DFT-PBE gives Ga3P2As [I-4m2] a conduction-band effective mass of 0.10 m_0.
DFT-PBEsol gives ordered In0.5Al0.5N [R-3m] (applied [1-100]–[0001] shear of +3.38%) (remark: doubtful) a conduction-band effective mass of 0.32 m_0.
DFT (LDA) gives cubic boron nitride a conduction-band effective mass of 0.38 m_0.
LDA (VWN) gives O3-sodium cobalt oxide a conduction-band effective mass of 1.06 m_0.
DFT-r2SCAN gives calcite-type scandium borate (at 3 GPa) a conduction-band effective mass of 1.44 m_0.
DFT (LDA) predicts that cubic BAs [F-43m] (at 6 GPa) has a conduction-band effective mass of 0.29 m_0.
DFT-PBEsol gives rocksalt calcium sulfide [Fm-3m] (at 1 GPa) a conduction-band effective mass of 0.39 m_0.
LAK predicts that magnesium oxide (MgO) [Fm-3m] (ε_[001] = -0.8%, uniaxial) has a conduction-band effective mass of 0.37 m_0.